Cd adatom on a free-standing 1T-PtS$_{2}$ monolayer containing a single top-layer S vacancy; r2SCAN+rVV10 (remark: not checked against measurements; assumes that the spin changes freely); top-to-bottom penetration barrier (E$_{b}$) from the as-landed adsorbed state 2.20 eV; crossing barrier from the lower face to the upper face, with the landed adatom as initial state 1.30 eV